At the TPSS level, fluorite cadmium fluoride (remark: doubtful: it includes the strain energy of another functional's geometry) shows a relative energy vs. the P6222 polymorph of -181.3 meV atom⁻¹. At the MACE-MPA-0 (machine-learned potential) level, α-quartz silica in P3221, No. 154 shows a relative energy vs. the P6222 polymorph of -3.31 meV atom⁻¹. According to MACE-MPA-0 (machine-learned potential), WSi2 in P6/mmm has a relative energy vs. the P6222 polymorph of 593.1 meV atom⁻¹. According to PBE+D3(BJ), rutile SnO2 in P42/mnm has a relative energy vs. the P6222 polymorph of -500.8 meV atom⁻¹. According to DFT-r2SCAN, α-quartz germanium dioxide (remark: doubtful: it includes the strain energy of another functional's geometry) has a relative energy vs. the P6222 polymorph of -84.54 meV atom⁻¹. At the MACE-MPA-0 (machine-learned potential) level, zircon-type LuPO4 in I41/amd shows a relative energy vs. the P6222 polymorph of -63.28 meV atom⁻¹. At the CHGNet 0.3.0 (machine-learned potential) level, MoSi2 in Fm-3m shows a relative energy vs. the P6222 polymorph of 421.5 meV atom⁻¹. At the DFT-r2SCAN level, tetragonal SiSe2 (silicon diselenide) in P42/mnm, No. 136 shows a relative energy vs. the P6222 polymorph of 128.2 meV atom⁻¹. According to Buckingham (force field), trigonal TiO2 (titanium dioxide) in P3121, No. 152 has a relative energy vs. the P6222 polymorph of 0.00 meV atom⁻¹. According to PW91, TaSi2 in P6/mmm (remark: doubtful: it includes the strain energy of another functional's geometry) has a relative energy vs. the P6222 polymorph of 497.9 meV atom⁻¹.